Simulation summary

PBEsol on HSE06 geometries predicts that the C–vacancy complex (CN–VN) in AlN (charge -1, spin 1/2, about Cs symmetry, nucleus: Al with 4 N at 1.87 to 1.89 Å, 5.95 Å from the atom with the most spin) (remark: the isotropic part lacks core polarization) has a ²⁷Al isotropic hyperfine coupling constant of 21.9 MHz and a ²⁷Al anisotropic hyperfine constant b (A∥ = a + 2b) of 1.74 MHz. r2SCAN on HSE06 geometries predicts that a Fe substitutional on Al (FeAl) in sapphire (Al2O3) (charge -2, spin 3/2, about C3 symmetry, nucleus: Al with 6 O at 1.77 to 2.03 Å, 3.1 Å from the atom with the most spin, mean of 3 alike) (remark: the isotropic part lacks core polarization) has a ²⁷Al isotropic hyperfine coupling constant of 0.80 MHz and a ²⁷Al anisotropic hyperfine constant b (A∥ = a + 2b) of 0.67 MHz.